Calculated properties

YPtSb (F-43m), temperature: 300 by HSE06 hybrid DFT => largest principal value of the lattice thermal conductivity tensor at 300 K (HSE06, phonon BTE) 5.11 W m-1 K-1, orientation-averaged phonon thermal conductivity at 300 K excluding phonon-isotope scattering (BTE with the HSE06 hybrid functional) 5.14 W m-1 K-1, fraction of the scattering of heat-carrying phonons arising from four-phonon (4ph) processes in an HSE06 Boltzmann transport calculation at 300 K 6.2 %, HSE06 BTE mean free path Λ50 at 50% thermal conductivity accumulation at 300 K 37.9 nm, a-axis lattice thermal conductivity at 300 K (BTE, HSE06) 5.11 W m-1 K-1, HSE06 phonon thermal conductivity in the b direction at 300 K from Boltzmann transport theory 5.11 W m-1 K-1
In2 Mg3 S6 (C2/m), temperature: 300 by HSE06 hybrid DFT => largest principal value of the lattice thermal conductivity tensor at 300 K (HSE06, phonon BTE) 1.92 W m-1 K-1, orientation-averaged phonon thermal conductivity at 300 K excluding phonon-isotope scattering (BTE with the HSE06 hybrid functional) 1.60 W m-1 K-1, fraction of the scattering of heat-carrying phonons arising from four-phonon (4ph) processes in an HSE06 Boltzmann transport calculation at 300 K 7.7 %, HSE06 BTE mean free path Λ50 at 50% thermal conductivity accumulation at 300 K 16.3 nm, a-axis lattice thermal conductivity at 300 K (BTE, HSE06) 1.53 W m-1 K-1, HSE06 phonon thermal conductivity in the b direction at 300 K from Boltzmann transport theory 1.35 W m-1 K-1
Al1 Cu2 Ga1 O4 (P-3m1) by HSE06 hybrid DFT => largest principal value of the lattice thermal conductivity tensor at 300 K (HSE06, phonon BTE) 51.96 W m-1 K-1
ordered Cd0.25Zn0.75Se (P-43m) by HSE06 hybrid DFT => largest principal value of the lattice thermal conductivity tensor at 300 K (HSE06, phonon BTE) 8.83 W m-1 K-1
Be1 Ca1 O5 Y2 (Pna2_1) by HSE06 hybrid DFT => largest principal value of the lattice thermal conductivity tensor at 300 K (HSE06, phonon BTE) 2.31 W m-1 K-1
beta-Y2Si2O7 (C2/m) by HSE06 hybrid DFT => largest principal value of the lattice thermal conductivity tensor at 300 K (HSE06, phonon BTE) 11.59 W m-1 K-1
HgCdTeSe (R3m), temperature: 300 by HSE06 hybrid DFT (remark: k-mesh untested) => largest principal value of the lattice thermal conductivity tensor at 300 K (HSE06, phonon BTE) 2.02 W m-1 K-1, orientation-averaged phonon thermal conductivity at 300 K excluding phonon-isotope scattering (BTE with the HSE06 hybrid functional) 1.92 W m-1 K-1, a-axis lattice thermal conductivity at 300 K (BTE, HSE06) 2.02 W m-1 K-1, HSE06 phonon thermal conductivity in the b direction at 300 K from Boltzmann transport theory 2.02 W m-1 K-1, lattice thermal conductivity along the c axis at 300 K (BTE, HSE06) 1.70 W m-1 K-1
orthorhombic MgGeN2 (Pna2_1) by HSE06 hybrid DFT => largest principal value of the lattice thermal conductivity tensor at 300 K (HSE06, phonon BTE) 69.41 W m-1 K-1
Al1 Bi1 O6 Te1 (P312) by HSE06 hybrid DFT => largest principal value of the lattice thermal conductivity tensor at 300 K (HSE06, phonon BTE) 6.61 W m-1 K-1
In1 Mg2 N4 Sb1 (Pmn2_1) by HSE06 hybrid DFT => largest principal value of the lattice thermal conductivity tensor at 300 K (HSE06, phonon BTE) 62.60 W m-1 K-1
chalcopyrite AgGaSe2 (I-42d), temperature: 300 by HSE06 hybrid DFT => largest principal value of the lattice thermal conductivity tensor at 300 K (HSE06, phonon BTE) 1.25 W m-1 K-1, orientation-averaged phonon thermal conductivity at 300 K excluding phonon-isotope scattering (BTE with the HSE06 hybrid functional) 1.22 W m-1 K-1, fraction of the scattering of heat-carrying phonons arising from four-phonon (4ph) processes in an HSE06 Boltzmann transport calculation at 300 K 26.3 %, HSE06 BTE mean free path Λ50 at 50% thermal conductivity accumulation at 300 K 32.3 nm, a-axis lattice thermal conductivity at 300 K (BTE, HSE06) 1.25 W m-1 K-1, HSE06 phonon thermal conductivity in the b direction at 300 K from Boltzmann transport theory 1.25 W m-1 K-1; vs observed: thermal conductivity 1.1 W/(m K) (single crystal, in the basal plane)
Ag1 As1 In2 Te2 (I-4m2), temperature: 300 by HSE06 hybrid DFT => largest principal value of the lattice thermal conductivity tensor at 300 K (HSE06, phonon BTE) 3.17 W m-1 K-1, orientation-averaged phonon thermal conductivity at 300 K excluding phonon-isotope scattering (BTE with the HSE06 hybrid functional) 2.71 W m-1 K-1, fraction of the scattering of heat-carrying phonons arising from four-phonon (4ph) processes in an HSE06 Boltzmann transport calculation at 300 K 24.2 %, HSE06 BTE mean free path Λ50 at 50% thermal conductivity accumulation at 300 K 39.8 nm, a-axis lattice thermal conductivity at 300 K (BTE, HSE06) 3.17 W m-1 K-1, HSE06 phonon thermal conductivity in the b direction at 300 K from Boltzmann transport theory 3.17 W m-1 K-1